DFT results

crystal, case, method, remark, result
"Si(100)-(2×1), with one F on each dimer atom", "one impact of a neutral 15 eV Ar atom, incident along the normal, aimed at a point 0.1 Å from the highest atom, which is F, on a line that passes 0.11 Å from F 1.5 Å above the top and 0.60 Å from Si at the top, slab at 0 K", r2SCAN molecular dynamics, "not checked against measurements; the total energy wasn't well conserved; one trajectory, not a mean", reflected Ar kinetic energy 0.48 eV; final-to-initial energy ratio of scattered Ar 3.2 %
graphite (0001) substrate, "one impact of a neutral 14 eV Ar atom, incident at 60° from the normal, on a line that passes 1.80 Å from C at the top and 0.95 Å from C at the top, slab at 0 K", r2SCAN molecular dynamics, "not checked against measurements; one trajectory, not a mean", reflected Ar kinetic energy 9.61 eV; final-to-initial energy ratio of scattered Ar 68.7 %; exit angle of the scattered Ar from the surface normal 66 deg; angle between the incoming and outgoing velocity vectors of the reflected argon 54 deg